Calculated properties

With MS-B86bl, we obtain for NaMo6Se8 (R-3) an average DOS within approximately ±0.4 eV of the Fermi level of 0.490 states/eV per atom. With GGA-PBEsol, we obtain for a (1 1 0) slab of V4MoMn5 (P4/mmm) (6.0-Å-thick slab) (remark: doubtful) an average DOS within approximately ±0.2 eV of the Fermi level of 0.967 states/eV per atom, a spin polarisation of the electronic states near the Fermi level of -22.62 % and a maximum spin magnetic moment on a single atom of 1.535 μB. With PET-OMat-S (machine-learned potential), we obtain for Ta12Os3Ru (I4/mmm) a speed of sound (shear waves, polycrystal) of 2.328 km s⁻¹ and a Debye temperature Θ_D from the average sound velocity of 300.9 K. With BLYP, we obtain for ZnIn2Se2S2 (Cmm2) (remark: doubtful: it includes the strain energy of another functional's geometry) a mixing enthalpy with respect to P-42m ZnIn2Se4 and P-42m ZnIn2S4 of 2.192 meV/atom.